First-principles data

zero-bias MIM junction of FE Hf0.5Zr0.5O2(001) (Pca2_1) with Mo(110) on both sides, 8 cation planes, ordered alloy, bcc Mo strained to the film, abrupt single-domain model, polarization relative to cubic fluorite, pointing from bottom to top, one extra H atom between cation planes 2 and 3 from the bottom, one per 79 Å², neutral cell
functional: r2SCAN+rVV10
remark: not checked against measurements
distance from the added H to the nearest O (after relaxation): 0.98 Å
distance from the added H to the nearest Hf (after relaxation): 2.32 Å